DFT results

DFT (PBEsol) run on LaIrGa5 (P4/mmm) finished: lowest zone-center optical phonon frequency (negative if imaginary) = 74.75 1/cm
SCAN run on FeRbF6 (#166) finished: maximum atom-resolved spin moment = 2.394 Bohr magnetons
r2SCAN+D3(BJ) run on BiZnCsBr6 (#149) (remark: without LO-TO splitting) finished: highest Γ-point phonon frequency = 174 1/cm
PET-OMat-S (machine-learned potential) run on Ti3VC4 (#65) finished: lowest zone-center optical phonon frequency (negative if imaginary) = 195.7 1/cm
DFT (r2SCAN) run on β-Ga2O3, ε_biax = +2% in the (001) plane (remark: without LO-TO splitting) finished: highest Γ-point phonon frequency = 748 1/cm [expt.: unstrained Ga2O3 (β, C2/m): highest zone-centre phonon 763 cm⁻¹ (298 K, Ag(10), highest Raman-active mode)]
PBE0 run on Hg3BeSeTe3 (#160) finished: calculated smallest direct gap = 0.719 eV
DFT (r2SCAN) run on YLaP2 (#123) finished: electronic DOS in a window of about ±0.4 eV centered on the Fermi energy = 0.105 states/eV per atom, arithmetic mean of the Voigt and Reuss shear moduli = 54.31 GPa, modulus of elasticity (Hill average) = 133.3 GPa, maximum zone-centre phonon frequency ω_max of the modelled cell = 272.7 1/cm, mixing enthalpy with respect to Fm-3m LaP and Fm-3m YP = 52.47 meV/atom, ν (Hill average) = 0.227
DFT (PBEsol) run on Pt3Fe2Mn (#123) (remark: not the ground state) finished: calculated energy gap = 0.00 eV
DFT (r2SCAN) run on WC-type RuB finished: c13 = 166.9 GPa, c33 = 761.6 GPa, c44 = 170.0 GPa, ν (Hill average) = 0.252, polycrystalline P-wave velocity = 7.949 km/s, polycrystalline shear wave velocity = 4.579 km/s
DFT-LDA run on ScLiC (#216) finished: lowest zone-center optical phonon frequency (negative if imaginary) = 475.2 1/cm
DFT-LDA run on Ag4MgCaSe8 (#82) finished: formation enthalpy = -0.37 eV atom⁻¹
DFT (PBEsol) run on WHfNbO6 (P1) (remark: without LO-TO splitting) finished: highest Γ-point phonon frequency = 913 1/cm
DFT (r2SCAN) run on Pt3Si (#140) finished: V/N = 14.7 A^3/atom
hybrid DFT (HSE06) run on In2CoSc3 (#123), ε_biax = +2.4% in the (110) plane (remark: doubtful) finished: spin polarization P close to the Fermi level = 7.62 %, energy relative to the unstrained structure = 10.94 meV/atom
DFT (r2SCAN) run on CaCu2GeS4 (#121) finished: orientationally averaged effective hole mass (harmonic average) = 0.895 m_e
PET-MAD-S 1.6 (machine-learned potential) run on VSiSb (#129) finished: V/N = 16.4 A^3/atom